Calculated properties

r²SCAN gives an O atom (neighbours Ga at 1.84 Å (which has 4 O), Ga at 1.85 Å (4 O), Ga at 2.09 Å (4 O); 2.84 Å from the defect) at an O vacancy holding one H (charge 0; as H on metal; the missing O was bonded to 3 Ga; nearest metals Ga at 1.8 Å, Ga at 1.8 Å, Ga at 2.5 Å, Ga at 3.1 Å and Ga at 3.4 Å) in Ga2O3 (amorphous) (remark: not checked against measurements; a learned potential made the glass; this form is never the stable one in HSE06) an isotropic component of the ¹⁷O hyperfine tensor of -93.0 MHz, an oxygen-17 principal hyperfine parameter A of smallest magnitude of -82.0 MHz, a ¹⁷O hyperfine principal value (intermediate in magnitude) of -83.0 MHz and a principal value of A(¹⁷O) with the largest magnitude of -115 MHz.
RPBE on rescaled r2SCAN geometries gives an isolated 0.95 nm thick (111) slab of Ag (space group Fm-3m) (4 ML thick) (remark: not checked against measurements) an energy per atom relative to the bulk crystal at 0 K of 0.131 eV atom⁻¹ and an effective surface energy γ_eff at 0 K (excess energy per nominal area) of 0.55 J/m^2.